First-principles data

[LAK on r2SCAN geometries] a-InGaO (In:Ga = 1:1), In atom (bonded to 5 O; 3.90 Å from the defect) at an O vacancy holding one H (charge +1; as H on metal; the missing O was bonded to 1 In and 3 Ga; nearest metals Ga at 1.8 Å, In at 2.0 Å, Ga at 2.5 Å, Ga at 2.7 Å and Ga at 3.0 Å) (remark: such values missed their lab check, which had only other elements; a learned potential made the glass): C_Q (e²qQ/h) of ¹¹⁵In = 176 MHz
[r2SCAN+rVV10] adsorbed nickel cluster of 5 atoms on clean NiAl(110), lowest-energy structure found, unreacted with the surface (remark: this method missed its lab check): −E_form per atom of the adsorbed cluster, relative to isolated adatoms (positive = stable) = 0.38 eV, energy per atom relative to the bulk metal = 0.82 eV, cohesive energy per atom of the adsorbed cluster, including its bonding to the surface, vs. free atoms (positive = bound) = 4.03 eV, splitting energy into 3-atom + 2-atom adsorbed clusters = 0.92 eV
[r2SCAN+rVV10] one adsorbed F atom on an Cu(100) substrate: nearest-neighbour distance to Cu at the saddle point for the most facile hop = 2.00 Å, transition-state height above the clean surface's topmost atom, for the lowest-barrier hop = 1.39 Å, Bader charge at the transition state of the lowest-barrier hop = -0.73 e, absolute Hirshfeld spin moment of the adatom at the saddle point of the easiest hop = 0.00 Bohr magnetons
[r2SCAN] Au (Fm-3m), Re on Au's site at the intrinsic stacking fault on (111) (remark: not checked against measurements): ΔE_seg (site adjacent to the fault plane, nearest position, negative = segregation favored) = 0.111 eV, minimum segregation energy among sites near the fault, negative if attractive = 0.009 eV